Calculations on NaCl-type LuN with DFT (PBE) yield a mass density of 11.69 g/cm3, an average nearest-neighbor distance of 2.376 Å, a unit cell dimension a of 4.752 Å and a mean N-site bond distance (CN = 6) of 2.376 Å. In experiments on LuN (Fm-3m), the density is 11.6 g/cm³ (cubic, 298 K) and a = 4.74 Å (B1).
With DFT (PBEsol), we obtain for orthorhombic ZnGeN2 [Pna21] (-1.5% (001) biaxial strain) a CBM effective mass of 0.19 m_0.
Calculations on CdZnAl4O8 [F-43m] with DFT (PBEsol) yield a heat of formation of -2.62 eV atom⁻¹.
With HSE06 hybrid DFT, we obtain for trigonal SnEuN2 [P3m1] a maximum local spin moment of 6.348 Bohr magnetons.